tetragonal BiOBr [P4/nmm] was studied in rev-vdW-DF2, where its net magnetic moment μ equals 0.0 μB/atom.

Within DFT (r2SCAN), Lu5Ir6Ge6 [Im-3m] is found to have a net magnetic moment μ of 0.0 μB/atom.

Within DFT-PBE, TlI-type silver(I) chloride is found to have a net magnetic moment μ of 0.0 μB/atom.

Within DFT-PBE, Ca3La2Pb3 [P63/mcm] is found to have a net magnetic moment μ of 0.0 μB/atom.

Within DFT-PBE, LaMgSnI [P-3m1] is found to have a net magnetic moment μ of 0.0 μB/atom.

Within DFT (r2SCAN), RbPaSe3 [Pm-3m] is found to have a net magnetic moment μ of 0.0 μB/atom.

Within r2SCAN+rVV10, vanadium(II) fluoride [P312] is found to have a net magnetic moment μ of 0.3 μB/atom.

Within r2SCAN+U, CoMnTc2O6 [R3] is found to have a net magnetic moment μ of 0.2 μB/atom.

Within DFT (r2SCAN), Tl2HgF6 [P4/nmm] is found to have a net magnetic moment μ of 0.0 μB/atom.

Within r2SCAN+rVV10, Na4Ra2SnAs4 [P61] is found to have a net magnetic moment μ of 0.0 μB/atom.

Li5GeN3 [Imm2] was studied in DFT-PBEsol, where its net magnetic moment μ equals 0.0 μB/atom.

Within hybrid DFT (HSE06), ordered Cs0.5K0.5Cu2P [R3m] is found to have a net magnetic moment μ of 0.0 μB/atom.

Mn6OsIr6 [I4/mmm] was studied in DFT (r2SCAN), where its net magnetic moment μ equals 0.0 μB/atom.

Within DFT (r2SCAN), RbAuF3 [Pm-3m] is found to have a net magnetic moment μ of 0.0 μB/atom.

Within r2SCAN+rVV10, Ca2Ni3O8 [R-3m] is found to have a net magnetic moment μ of 0.0 μB/atom.

Hf12SeS2 [R-3] was studied in DFT (r2SCAN), where its net magnetic moment μ equals 0.0 μB/atom.